DFT results

formula	space group	case	method	maximum PF/τ at 300 K with a Seebeck coefficient of at least 100 μV/K in magnitude [×10¹⁰ W/(m K² s)]
orthorhombic AlBa3Sb3	Cmce	conduction electrons	HSE06 + SOC	2.9